## La3Mg7Rh4 in C2/m
DFT-r2SCAN results
density of states at the Fermi energy: 0.46 per eV per atom

## Pd$_{4}$ScYZn$_{2}$ in R$\bar{3}$m
DFT-r2SCAN results
density of states at the Fermi energy: 0.51 per eV per atom

## LaMg$_{2}$Y$_{3}$ in P4/mmm
DFT-r2SCAN results
density of states at the Fermi energy: 1.01 per eV per atom

## Al$_{2}$Pd$_{9}$Zn in P4/mmm
DFT-r2SCAN results
density of states at the Fermi energy: 0.82 per eV per atom

## La2PdPt3Al4 in P-4m2
DFT-r2SCAN results
density of states at the Fermi energy: 0.72 per eV per atom

## Al$_{4}$Ge$_{2}$Sr$_{3}$ in P$\bar{6}$2m
DFT-r2SCAN results
density of states at the Fermi energy: 0.36 per eV per atom

## IrPt$_{2}$Rh in P4mm
DFT-r2SCAN results
density of states at the Fermi energy: 1.17 per eV per atom

## TiNbZn2 in P4/mmm
DFT-r2SCAN results
density of states at the Fermi energy: 0.59 per eV per atom

## BaCu$_{12}$Si$_{6}$ in R$\bar{3}$m
DFT-r2SCAN results
density of states at the Fermi energy: 0.28 per eV per atom

## SrAu5Ga in I-4m2
DFT-r2SCAN results
density of states at the Fermi energy: 0.31 per eV per atom

## Pd7Cu2Zn2 in C2/m
DFT-r2SCAN results
density of states at the Fermi energy: 0.40 per eV per atom

## CoFe$_{3}$ in P4/mmm
DFT-r2SCAN results
density of states at the Fermi energy: 0.31 per eV per atom

## Cs3Ag2I7 in I4/mmm
r²SCAN+rVV10 results
density of states at the Fermi energy: 0.23 per eV per atom

## HfMnZn$_{17}$ in R3m
DFT-r2SCAN results
density of states at the Fermi energy: 0.22 per eV per atom

## Ba$_{3}$CrN$_{3}$ in Cmcm
DFT-r2SCAN results
density of states at the Fermi energy: 0.37 per eV per atom

## BCaIr in P$\bar{6}$m2
DFT-r2SCAN results
density of states at the Fermi energy: 0.36 per eV per atom

## ClCu$_{3}$O$_{8}$Pb$_{3}$Sr$_{3}$ in Pm
r²SCAN+U+rVV10 results
density of states at the Fermi energy: 0.057 per eV per atom

## Ge$_{2}$Mn$_{3}$Sc$_{3}$Si in P$\bar{6}$2m
DFT-r2SCAN results
density of states at the Fermi energy: 0.57 per eV per atom

## Ca$_{4}$IrPd in C2/c
DFT-r2SCAN results
density of states at the Fermi energy: 0.40 per eV per atom

## Ba$_{4}$In$_{3}$Rh$_{2}$ in C2/m
DFT-r2SCAN results
density of states at the Fermi energy: 0.58 per eV per atom

## PdRhZr in Cmmm
DFT-r2SCAN results
density of states at the Fermi energy: 0.26 per eV per atom

## Ni$_{2}$Sn$_{3}$Y$_{3}$ in Cmcm
DFT-r2SCAN results
density of states at the Fermi energy: 0.37 per eV per atom

## BaSn$_{2}$ in Fd$\bar{3}$m
DFT-r2SCAN results
density of states at the Fermi energy: 0.53 per eV per atom

## Ga$_{2}$Sc$_{3}$ in I4/mcm
DFT-r2SCAN results
density of states at the Fermi energy: 0.33 per eV per atom

## CCrSr in P4/nmm
r²SCAN+rVV10 results
density of states at the Fermi energy: 0.39 per eV per atom

## IrPdSr$_{4}$ in C2/c
DFT-r2SCAN results
density of states at the Fermi energy: 0.50 per eV per atom

## S$_{4}$SnY$_{5}$ in I4/m
DFT-r2SCAN results
density of states at the Fermi energy: 0.35 per eV per atom

## CuIn$_{3}$La$_{3}$ in C2/m
DFT-r2SCAN results
density of states at the Fermi energy: 0.66 per eV per atom

## Ca$_{3}$Zn$_{11}$ in Immm
DFT-r2SCAN results
density of states at the Fermi energy: 0.35 per eV per atom

## HfRh$_{4}$Sc$_{5}$ in P4/mmm
DFT-r2SCAN results
density of states at the Fermi energy: 0.53 per eV per atom

## FeGa$_{12}$Ho$_{4}$ in Im$\bar{3}$m
DFT-r2SCAN results
density of states at the Fermi energy: 0.25 per eV per atom

## As$_{2}$PbSn$_{2}$ in R$\bar{3}$m
r²SCAN+rVV10 results
density of states at the Fermi energy: 0.26 per eV per atom